DFT results

HISS predicts that an Ag substitutional on Si in β-Si3N4 (overall spin moment 2 μB when the defect charge is -1, 1 μB when it is -2) (remark: such values missed their lab check) has an emission width at 0 K (electron capture at charge -1) of 0.51 eV and an emission width at 0 K (hole capture at charge -2) of 0.49 eV.
ωB97M-V without VV10//ωB97X-D3(BJ) gives gaseous TiFCl3 (name: trichlorofluorotitanium) a dipole moment of 0.22 D.
rev-vdW-DF2 predicts that TaI_ads + H_ads -> Ta_ads + HI_ads on TaSi2(10-12) (Si-terminated) has a Ta-I distance in the transition state (breaking bond) of 4.62 Å, a I-H distance in the transition state (forming bond) of 1.67 Å, a magnitude of the transition state's imaginary frequency (rigid slab) of 12 cm-1, a net Bader charge on the adsorbate in the transition state of 0.55 e and a zero-point correction to the forward barrier of -0.05 eV.
TASK on r²SCAN geometries predicts that Al-doped β-Ga2O3 (C2/m, 4.17% of Ga sites substituted, 1.6×10²¹ cm⁻³) (neutral dopant in a periodic supercell, site coordinated by 6 O, undoped r2SCAN lattice parameters, C_s site symmetry, without SOC) (remark: not checked against measurements; another form is close in energy, and other methods may prefer it) has a shift of the valence band edge on doping (aligned at the host's cores) of 0.020 eV, a spectral weight kept by the valence band edge of 99 %, a share of the valence band edge on Al of 0.0 %, a shift of the conduction band edge on doping (aligned at the host's cores) of 0.051 eV, a spectral weight kept by the conduction band edge of 100 % and a share of the conduction band edge on Al of 0.7 %.
rev-vdW-DF2//r²SCAN+rVV10 predicts that AlCl3 adsorbed on diamond(111), with one H on each top C atom (coverage 1.14 per nm², intact) (remark: not checked against measurements) has an adsorption energy (against half a free Al2Cl6 molecule) of 0.22 eV.
r2SCAN gives a Ga atom (neighbours O at 1.88, 1.89, 1.92, 1.98 and 2.08 Å; nearest metal Zn at 2.87 Å) in amorphous InGaZnO4 quenched at 3 K/ps (melt-quench model no. 1, without defects) (remark: not checked against measurements; a learned potential made the glass) an initial-state Ga 1s binding-energy shift (relative to its element's mean in the defect-free film) of 0.04 eV.
HSE06 ΔSCF predicts that a Si atom (bonded to 1 H at 1.46 Å, 1 O at 1.66 Å and 2 Si at 2.37 to 2.38 Å; bonded to the added H; 2.6 Å into the Si from the interface) at a regular Si-Si bond with added H and NH2 (charge 0; 0.4 Å into the Si from the interface) in a stack of SiO2 on Si(001) (model 2) (remark: atoms' shifts narrowly missed their lab check; one small model of the interface; the frozen core made Si's shifts 12% too large in test molecules) has a core-level Si 2p binding-energy shift (relative to the mean line inside the Si without the defect) of 0.95 eV.
LAK with a full core hole on r²SCAN geometries gives an O atom (neighbours Ga at 1.91 Å (which has 5 O), Zn at 1.94 Å (4 O), In at 2.07 Å (6 O)) in amorphous In-Ga-Zn oxide (In:Ga:Zn = 2:1:2) (defect-free, quenched sample 1, 1 eV broadening, energy scale calibrated to ZnO's measured peak) (remark: such values missed their lab check; a learned potential made the glass) an onset of the O K-edge absorption (where the cross-section reaches 0.25 Mb) of 531.71 eV, a centroid of the O K-edge absorption (over 528 to 548 eV) of 538.72 eV, a peak energy of the O K-edge absorption (1st of 3 peaks) of 533.7 eV, a peak energy of the O K-edge absorption (2nd of 3 peaks) of 537.3 eV and a peak energy of the O K-edge absorption (3rd of 3 peaks) of 543.5 eV.
rev-vdW-DF2//r²SCAN+rVV10 predicts that Ta(NtBu)(NEt2)3 adsorbed on Si(100)-(2×1), with one OH and one H on each dimer, and every OH on the same side of the row (0.42 intact molecules per nm²) (remark: not checked against measurements; at best metastable, as a reacted form is lower in r2SCAN+rVV10) has an adsorption energy (negative if bound) of -0.99 eV.
r²SCAN ΔSCF gives an In atom (neighbours O at 2.10, 2.12, 2.12, 2.23, 2.42 and 2.52 Å; nearest metal Zn at 3.27 Å; 3.18 Å from the defect) at interstitial H (charge +1; as a hydroxyl; nearest metals Zn at 2.5 Å, In at 2.7 Å, In at 2.8 Å, In at 3.2 Å and In at 3.2 Å) in a-InGaZnO (In:Ga:Zn = 2:1:1) (remark: not checked against measurements; a learned potential made the glass; without the cell's charged background, about 0.2 eV higher per unit of positive charge) a core-level In 3d binding-energy shift (relative to its element's mean in the defect-free film) of 0.00 eV.
detailed balance with unit sticking on r²SCAN+rVV10//rev-vdW-DF2 predicts that CH3CH2CH2CH3 on Ir(111) (remark: the same calculation in rev-vdW-DF2 missed its lab check on binding energies) has a log10 of the desorption rate constant in s⁻¹ (200 °C) of 8.5, a log10 of the desorption rate constant in s⁻¹ (300 °C) of 9.7 and a log10 of the desorption rate constant in s⁻¹ (400 °C) of 10.6.
RPBE//r²SCAN+rVV10 predicts that the removal of one surface atom as CuBr2(g) on Cu(111) surface carrying 4.6 adsorbed bromine atoms per nm², with no termination before adsorption (surface area of 0.66 nm² per cell) (remark: not checked against measurements; an upper bound) has a removal energy (at the easiest site found, with any ligands taken from the surface) of 2.98 eV.
RPBE//rev-vdW-DF2 gives the reaction Al(acac)Cl* → AlCl* + acac* on Al-terminated θ-CuAl2(001) (acac: acetylacetonate) (remark: this method puts whole depositions too far uphill; the surface itself rearranges) a reaction energy (each species adsorbed separately) of 0.62 eV.
r²SCAN-D4/SMD//B3LYP-D4 with no outer waters and a literature proton hydration energy gives the acid–base equilibrium HSO3⁻ ⇌ H⁺ + SO3²⁻ in aqueous medium (ligand, in any protonation state: sulfite) (remark: the same calculation in ωB97M-V/SMD missed its lab check; the method's mean absolute error on like measurements is 3.4 log units) a pKa at 25 °C of 16.9.
RPBE predicts that Cl at the bcc Mo Σ5 (210)[001] symmetric tilt GB (area per solute atom of 0.89 nm²) (remark: the same calculation in r2SCAN missed its lab check) has a segregation energy from a substitutional site in bulk Mo (negative if bound) (most stable site) of -2.34 eV.
B2GP-PLYP-D3(BJ)//ωB97X-D3(BJ) gives the gas-phase dissociative ionization e⁻ + GeCl3(OCH2CF3) → GeCl2(OCH2CF3)⁺ (rearranged) + Cl + 2 e⁻ (remark: not checked against measurements) a thermochemical threshold energy at 0 K of 11.75 eV.
r2SCAN gives an In atom (neighbours O at 2.10, 2.18, 2.18, 2.19, 2.27 and 2.42 Å; nearest metal In at 3.23 Å; 3.53 Å from the defect) at an O vacancy (charge +2; the missing O was bonded to 3 In and 1 Zn; nearest metals In at 2.1 Å, Zn at 2.5 Å, In at 2.6 Å, In at 2.6 Å and In at 3.5 Å) in amorphous In-Zn oxide (In:Zn = 1:1) (remark: such values missed their lab check, which had only other elements; a learned potential made the glass; includes a lasting rearrangement of the glass) a quadrupole coupling C_Q of ¹¹⁵In of 218 MHz and a field-gradient asymmetry η of 0.26.
HISS predicts that interstitial-type H defect near the boundary of non-crystalline HfO2 on non-crystalline In3GaZn2O8 (within amorphous In3GaZn2O8, 3.6 Å off interface 2, attached to 1 O in charge state q = +1, to 1 In in charge state q = -1) (remark: one site in one model; one charge is only metastable; the glass itself may hold the carrier; the same calculation in HSE06 missed its lab check) has a transition level above valence band of amorphous In3GaZn2O8 (+1/-1) of 3.97 eV.
r²SCAN ΔSCF on r²SCAN+rVV10 geometries gives an O atom (bonded to C, and to Ti of the surface) of intact adsorbed acetylacetone (enol) on bare C54-TiSi2(001) (coverage 0.64 per nm²) (remark: not checked against measurements; the thin slab distorts; the surface is metastable, as it has a lower form) a core-level O 1s binding-energy shift (relative to O bonded to C in gaseous Hacac, after adding the adsorbate-free surface's work function) of -2.00 eV, an initial-state part of the O 1s shift (relative to O bonded to C in gaseous Hacac, after adding the adsorbate-free surface's work function) of 0.59 eV and a final-state (screening) part of the O 1s shift (relative to O bonded to C in gaseous Hacac, after adding the adsorbate-free surface's work function) of -2.59 eV.
scalar-relativistic r²SCAN predicts that the potassium–zinc neutral-atom pair in isolation (lowest electronic state identified) has a highest occupied orbital energy (0.2 Å apart) of -2.89 eV, a highest occupied orbital energy (0.25 Å apart) of -4.46 eV, a highest occupied orbital energy (0.3 Å apart) of -4.45 eV, a highest occupied orbital energy (0.35 Å apart) of -4.87 eV, a highest occupied orbital energy (0.4 Å apart) of -4.69 eV and a highest occupied orbital energy (0.45 Å apart) of -3.51 eV.
B2GP-PLYP-D3(BJ)//ωB97X-D3(BJ) predicts that the RhF2 + O⁺ + 2e⁻ channel in the electron ionization of gas-phase RhOF2 (remark: not checked against measurements) has a thermochemical threshold energy at 0 K of 17.12 eV.
RPBE//r²SCAN+rVV10 predicts that the reaction Ta(NMe2)5 → C10H29N5Ta* + H* (by C-H scission; Ta(NMe2)5 = pentakis(dimethylamido)tantalum) on clean Ru(0001) (A = 1.01 nm² per cell) (remark: not checked against measurements) has a reaction energy (from the separated reactants to the adsorbed products, with the surface annealed) of 1.76 eV.
HSE06-D3(BJ)//r²SCAN+rVV10 predicts that the reaction O-H* + SiH3(nBu) → O-SiH2(nBu)* + H2 (SiH3(nBu) = butylsilane) on SiOCH, modeled as methylated amorphous SiO2 with 2.8 Si-CH3 and 1.4 OH per nm² (A = 1.45 nm² per cell) (remark: r2SCAN+rVV10 missed its lab check on barriers; one patch of a glass that a learned potential made; the slab may have a lower form) has an activation barrier (from the adsorbed state) of 1.65 eV and a transition-state energy (relative to the separated reactants) of 0.92 eV.
r2SCAN predicts that the bcc Mo(110) / 15 atomic planes of O-terminated monoclinic MoO2(010) / bcc Mo(110) junction (listed from the bottom up, matched at 12:3:12 surface cells, strained by up to 2.8%, each crystal's close-packed rows turned from the last one's by 12° then 12°) (remark: an idealized interface; a layer is distorted or partly rebuilt) has a net Bader charge per area of the lower Mo of 5.1 e/nm², a net Bader charge per area of the MoO2 of -10.1 e/nm² and a net Bader charge per area of the upper Mo of 5.0 e/nm².
r2SCAN gives a Zn atom (bonded to 4 O; 3.74 Å from the defect) at an O vacancy holding one H (charge -1; as H on metal; the missing O was bonded to 1 In and 3 Zn; nearest metals Zn at 1.5 Å, Zn at 1.8 Å, In at 2.0 Å, Zn at 2.5 Å and Zn at 3.1 Å) in amorphous oxide of In and Zn in the atomic ratio 1:3 (remark: such values missed their lab check; a learned potential made the glass; it may ionize in a larger cell; metals trap two of the electrons, and in HSE06 such forms are almost never as stable as charge +1) a quadrupole coupling C_Q of ⁶⁷Zn of -22.2 MHz and a field-gradient asymmetry η of 0.78.
r²SCAN ΔSCF predicts that a W atom (bonded to 1 O at 2.17 Å and 10 W at 2.68 to 3.21 Å; bonded to the added O; 4.4 Å into the electrode from the electrode's outer plane) at interstitial O (3.5 Å into the electrode from the electrode's outer plane) in a stack of monoclinic HfO2(010) between W(110) electrodes with 5.6 more O per nm² (remark: atoms' shifts narrowly missed their lab check; one small model of the interface) has a core-level W 4f7/2 binding energy (from the Fermi level, calibrated to one measured line) of 31.37 eV and a core-level W 4f binding-energy shift (relative to the mean line inside the electrode without the defect) of 0.27 eV.
r²SCAN with spin–orbit coupling + Boltzmann transport with a constant mean free path gives LaRhGe3 (I4mm) (r2SCAN structure) (remark: not checked against measurements) a transverse orbital magnetoresistance Δρ/ρ (averaged over three axes, with field times mean free path at 100 T nm) of 1.2 %, a transverse orbital magnetoresistance Δρ/ρ (averaged over three axes, with field times mean free path at 1000 T nm) of 34 %, a longitudinal orbital magnetoresistance Δρ/ρ (averaged over three axes, with field times mean free path at 100 T nm) of 0.59 % and a longitudinal orbital magnetoresistance Δρ/ρ (averaged over three axes, with field times mean free path at 1000 T nm) of 13 %.
ωB97X-D3(BJ) gives the gas-phase addition MoOCl4 + SiH4 → MoH(SiH3O)Cl4 a Hirshfeld charge on the Mo in the first reactant of 0.82 e, a Si-H distance (reacting bond in the second reactant) of 1.48 Å, a Si-H Mayer bond order (reacting bond in the second reactant) of 0.96 and a Hirshfeld charge on the Si in the second reactant of 0.29 e.
scalar-relativistic r²SCAN predicts that an isolated pair of neutral Mg and Sc atoms (lowest electronic state found, the interaction energy over the bare nuclei's repulsion) (remark: not checked against measurements) has a screening function (1.6 Å apart) of 0.00348, a screening function (1.8 Å apart) of 0.00213, a screening function (2 Å apart) of 0.00122, a screening function (2.2 Å apart) of 0.000586, a screening function (2.4 Å apart) of 0.000165 and a screening function (2.6 Å apart) of -8.28e-05.
r2SCAN predicts that IrO2 (P42/mnm, #136) (rutile-type structure, in tension along [100], other stresses relaxed) (remark: run without spin, though a magnetic state lies lower at the highest stress) has a true tensile stress (at 1% tensile strain) of 1.08 GPa, a true tensile stress (at 2.5% tensile strain) of 2.79 GPa, a true tensile stress (at 5% tensile strain) of 5.98 GPa, a true tensile stress (at 7.5% tensile strain) of 9.74 GPa, a true tensile stress (at 10% tensile strain) of 14.0 GPa and a true tensile stress (at 12.5% tensile strain) of 19.0 GPa.
HISS predicts that an In vacancy defect in InP (total spin moment of 1 μB in the 0 charge state and 2 μB in the -1 charge state, with a metastable structure in the 0 charge state) (remark: the same atoms are lower as another defect; may be a broken-symmetry spin state; the spin is unsure; other motions may carry the capture; the carrier changes its orbital on the way; such barriers missed their lab check, and real ones can be far lower) has a Marcus capture barrier (electron capture at charge 0) of 0.21 eV.
RPBE//rev-vdW-DF2 gives Al(CH3)2 adsorbed on Al/Ni-terminated NiAl(110) precovered with 6.4 CH per nm² (0.94 nm² cell) (remark: the same calculation in rev-vdW-DF2 missed its lab check on clean surfaces; the layer has a lower arrangement that the search missed) a formation energy (against Al(s), CH4(g) and H2(g)) of 0.73 eV and a change in adsorption energy from the clean surface (positive if weaker) of -0.08 eV.